Crystal & Space group & Method & Formation energy [eV per atom] \\
\hline
Rb$_{2}$HfBr$_{4}$Cl$_{2}$ & No. 12 & r2SCAN+rVV10 & -2.03 \\
FrFeBr4 & P21/c & r2SCAN+U+rVV10 & -1.17 \\